| compound | space group | case | method | remark | result |
|---|---|---|---|---|---|
| anatase titanium dioxide | I4_1/amd | substitutional B impurity at the Ti site | DFT (r2SCAN) | - | number of unpaired spins in charge state +3 0.0; number of unpaired spins in charge state +2 1; number of unpaired spins in charge state +1 0.0; number of unpaired spins in charge state -1 0.0 |
| β-Ga2O3 | C2/m | Zr on Ga's site, on the 4i site with 6 O neighbours at a mean 2.00 Å | hybrid DFT (HSE06) | this method missed its lab check | maximum stable charge state, q_max 1 e; minimum stable charge state 0.00 e |
| silicon | - | substitutional Ni atom, q = +1, S = 1/2, approximately C_3v symmetry | PBEsol on HSE06 geometries | sensitive to the k-mesh | spin population summed over all Ni atoms 0.23 electrons; spin population summed over all Si atoms 0.77 electrons |
| amorphous In-Zn oxide (In:Zn = 1:3) | - | O atom (bonded to 1 In and 3 Zn; to 1 In and 2 Zn without the defect; 2.68 Å from the defect) at interstitial H (charge -1; as H on metal; nearest metals Zn at 1.7 Å, In at 1.9 Å, Zn at 2.6 Å, Zn at 2.8 Å and Zn at 3.2 Å) | DFT (r2SCAN) | not checked against measurements; a learned potential made the glass; usually not the lowest form at this charge; without the cell's charged background, about 0.2 eV higher per unit of positive charge; with the core hole its sign may differ | initial-state contribution to the O 1s binding energy shift from the average over O atoms in the defect-free film -0.36 eV; initial-state chemical shift of the O 1s XPS binding energy from the same atom's defect-free value -0.10 eV |
| LaCp3 adsorbed on hydroxylated α-Al2O3(0001), with 15.3 bridging OH per nm² | - | coverage 0.73 per nm², intact | r2SCAN+rVV10 | - | slab deformation energy 0.15 eV; deformation energy of the adsorbate 0.37 eV; ΔE_int of the deformed adsorbate and slab -1.73 eV; nonlocal vdW term of the adsorption energy -0.76 eV |
| amorphous HfO2 with 6.7 OH per nm² | - | reaction [C4H9S]* + HfCp(NMe2)3 → NMe2* + [C4H9S]Hf(C5H5)(NMe2)2 (HfCp(NMe2)3 = (cyclopentadienyl)tris(dimethylamido)hafnium) at a full inhibitor layer of butanethiol (bound by BuSH + OH* → C4H9S* + H2O; 3.3 per nm²), 1.19 nm² cell, gas at 10 Pa | transition-state theory on HSE06-D3(BJ)//r2SCAN+rVV10 | not checked against measurements; from a constrained structure, not a true saddle; one patch of a glass that a learned potential made; with estimated vibrations | k_B T² d ln k/dT for the reaction from the adsorbed state at 250 °C 1.45 eV; decadic logarithm of the rate coefficient in s⁻¹ for reaction out of the adsorbed state at 250 °C -2.2; decadic logarithm of the reverse reaction rate constant, k in s⁻¹, at 250 °C 3.6; log10 of the reactive uptake coefficient at 250 °C -13.9 |
| crystalline InGaZnO4 (R3m) at a substitutional Ta doping level of 1.4×10²¹/cm³ (In-site fraction 11.1%) | - | non-SOC calculation, crystal with distinct Ga and Zn layers, ordered array of charge-neutral dopants, undoped lattice constants from r2SCAN | HSE06 on r2SCAN geometries | not checked against measurements | mean energy of the Ta d level in the conduction band relative to the VBM 5.03 eV; bottom of the Ta d level in the conduction band, measured from the valence band maximum 4.75 eV; energy above the valence band edge of the top of the Ta d level in the conduction band 5.44 eV; Ta d-level occupancy (level in the CB) 0.0 %; degree of localisation on Ta of the Ta d level in the conduction band 57 % |
| gaseous SiOFBr⁺ | - | doublet, cation of: bromofluorooxosilicon | ωB97X-D3(BJ) | - | Hirshfeld charge q(Si) 0.83 e; Hirshfeld charge q(O) -0.03 e; Hirshfeld charge q(F) -0.08 e; Hirshfeld charge q(Br) 0.27 e; Hirshfeld spin population on the Si atom 0.05; Hirshfeld spin population on the O atom 0.90 |